With ωB97M-V/C-PCM//B3LYP-D4, we obtain for the breaking of the silicon–silicon bond in Si(SiH$_{3}$)$_{2}$(OH)-SiH$_{3}$ (a molecular model of silicon) by HF together with HCl in water (3 extra explicit H2O, [preassociated etchant] = 1 M, associative mechanism) (remark: this method missed its lab check) a ΔG‡(25 °C, largest rise from reactants or any earlier minimum) of 129.5 kJ mol⁻¹ and a per-bond log10 TST rate (rate in s⁻¹) for 1 M preassociated etchant at T = 25 °C of -9.9.